Simulation summary

We ran PBE0 on a defect pair of Mg substituting for Al and Sr substituting for La (Mg_Al–Sr_La) in rhombohedral lanthanum aluminate (remark: the host may rearrange around Mg_Al–Sr_La(+2); a level of Mg_Al–Sr_La may be missing) and found that its binding energy of the complex ((Mg_Al-Sr_La)^{+2} from Mg_Al^{+2} + Sr_La^{0}, isolated defects minus complex) is 0.45 eV.
When Ba on Hf's site next to C on O's site in monoclinic HfO2 [P21/c] is calculated with HSE06, the binding energy of the complex ((Ba_Hf-C_O)^{+2} from Ba_Hf^{-2} + C_O^{+4}, isolated defects minus complex) is 3.64 eV and the binding energy of the complex ((Ba_Hf-C_O)^{-4} from Ba_Hf^{-2} + C_O^{-2}, isolated defects minus complex) is -1.74 eV.
We ran r2SCAN on F on O's site next to N on O's site in alpha-quartz SiO2 [P3221] and found that its binding energy of the complex ((F_O-N_O)^{-2} from F_O^{-1} + N_O^{-1}, isolated defects minus complex) is -0.64 eV.
When a defect pair of Cl substituting for O and La substituting for Al (Cl_O–La_Al) in alpha-alumina [R-3c, #167] is calculated with r2SCAN (remark: Cl_O–La_Al(-1) is lower with its parts further apart; the host may rearrange around Cl_O–La_Al(-1); the host may rearrange around Cl_O(-1)), the binding energy of the complex ((Cl_O-La_Al)^{-1} from Cl_O^{-1} + La_Al^{0}, isolated defects minus complex) is 0.62 eV.
When a defect pair of Ca substituting for Zr and N substituting for O (Ca_Zr–N_O) in monoclinic zirconia [P21/c, #14] is calculated with HSE06 (remark: Ca_Zr–N_O(+5) may not be converged; the host may rearrange around Ca_Zr(0)), the binding energy of the complex (Fermi level at the host's own trapped hole's level, isolated defects minus complex) is 1.13 eV.